First-principles data

| Compound | Case | Method | Remark | Result |
|---|---|---|---|---|
| amorphous HfO2 with 6.7 OH per nm² | reaction OH* + triazole → C2H2N3* + H2O (triazole = 1,2,4-triazole), 1.19 nm² cell, gas at 10 Pa | transition-state theory on ωB97M-V//r2SCAN+rVV10 | not checked against measurements; one patch of a glass that a learned potential made | E_a for desorption of the gaseous product (Arrhenius, 250 °C) 0.67 eV; base-10 logarithm of the product desorption rate constant in s⁻¹ at 250 °C 10.7 |
| a-SiO2 with a surface OH coverage of 4.1 per nm² | reaction O-H* + Ru(EtCp)2 → O-Ru(EtCp)* + EtCpH (Ru(EtCp)2 = bis(ethylcyclopentadienyl)ruthenium) at a full inhibitor layer of pivalic acid (bound by tBuCOOH + OH* → C5H9O2* + H2O; 2.8 per nm²), less one molecule per cell,, 1.45 nm² cell, gas at 10 Pa | transition-state theory on r2SCAN+rVV10 | not checked against measurements; one patch of a glass that a learned potential made; the separated products may be too high; the slab has a lower form; with estimated vibrations | E_a for desorption of the gaseous product (Arrhenius, 250 °C) 1.23 eV; log10 of the product desorption prefactor in s⁻¹ (250 °C) 17.7; base-10 logarithm of the product desorption rate constant in s⁻¹ at 250 °C 5.8 |
| a-Si3N4 with an areal density of 4.3 per nm² for NH2 and 4.3 per nm² for NH | reaction N-H* + SiMe3(NEt2) → N-SiMe3* + HNEt2 (SiMe3(NEt2) = (diethylamino)trimethylsilane), 1.16 nm² cell, gas at 10 Pa | transition-state theory on rev-vdW-DF2//r2SCAN+rVV10 | not checked against measurements; its edge-sharing tetrahedra may be unusually reactive; one patch of a glass that a learned potential made; the slab has a lower form | E_a for desorption of the gaseous product (Arrhenius, 250 °C) 0.44 eV; base-10 logarithm of the product desorption rate constant in s⁻¹ at 250 °C 12.8 |
| O-terminated TiN(111) with 1 ML O on the sites of the next N layer and H on 1/3 of the O atoms | reaction O-H* + HfCl4 → O-HfCl3* + HCl, 0.93 nm² cell, gas at 10 Pa | transition-state theory on optB88-vdW//r2SCAN+rVV10 | not checked against measurements; other bonds change too | E_a for desorption of the gaseous product (Arrhenius, 250 °C) 0.22 eV; base-10 logarithm of the product desorption rate constant in s⁻¹ at 250 °C 12.3 |
| amorphous Al2O3 with 7.2 OH per nm² | reaction O-H* + AlMe3 → O-AlMe2* + CH4 (AlMe3 = trimethylaluminium), 1.11 nm² cell, gas at 10 Pa | transition-state theory on optB88-vdW//r2SCAN+rVV10 | not checked against measurements; one patch of a glass that a learned potential made; the slab has a lower form | E_a for desorption of the gaseous product (Arrhenius, 250 °C) 0.16 eV; base-10 logarithm of the product desorption rate constant in s⁻¹ at 250 °C 11.6 |
| Si(100)-(2×1):OH,H (one pair per dimer, OH confined to one side of the dimer row) | reaction OH* + BuSH → SBu* + H2O (BuSH = butanethiol), 1.18 nm² cell, gas at 10 Pa | transition-state theory on HSE06-D3(BJ)//r2SCAN+rVV10 | not checked against measurements | E_a for desorption of the gaseous product (Arrhenius, 250 °C) 0.37 eV; base-10 logarithm of the product desorption rate constant in s⁻¹ at 250 °C 12.4 |
| a-Ta2O5 with a surface OH coverage of 4.7 per nm² | reaction O-H* + Ru(EtCp)2 → O-Ru(EtCp)* + EtCpH (Ru(EtCp)2 = bis(ethylcyclopentadienyl)ruthenium), 1.27 nm² cell, gas at 10 Pa | transition-state theory on r2SCAN+rVV10 | not checked against measurements; one patch of a glass that a learned potential made; the slab has a lower form | E_a for desorption of the gaseous product (Arrhenius, 250 °C) 0.88 eV; log10 of the product desorption prefactor in s⁻¹ (250 °C) 19.6; base-10 logarithm of the product desorption rate constant in s⁻¹ at 250 °C 11.2 |
| Cu2O(100) with 5.6 bridging OH per nm² (a model of copper's native oxide) | reaction Ru(tmm)(CO)3 → Ru(tmm)(CO)2* + CO (Ru(tmm)(CO)3 = tricarbonyl(trimethylenemethane)ruthenium) at a full inhibitor layer of bis(dimethylamino)dimethylsilane (bound by SiMe2(NMe2)2 + H* → SiC4H12N* + C2H7N; 1.4 per nm²), less one molecule per cell,, 1.43 nm² cell, gas at 10 Pa | transition-state theory on optB88-vdW//r2SCAN+rVV10 | not checked against measurements; with estimated vibrations | E_a for desorption of the gaseous product (Arrhenius, 250 °C) 0.31 eV; base-10 logarithm of the product desorption rate constant in s⁻¹ at 250 °C 12.8 |